1. FeOCl-type ZrNI: rev-vdW-DF2 formation energy -1.51 eV/atom